Computed values

intermetallic Zr4Rh3Ir (#139) / r²SCAN / real dielectric function ε_1(633 nm): -3.4 / imaginary relative permittivity (2nk) at 633 nm: 10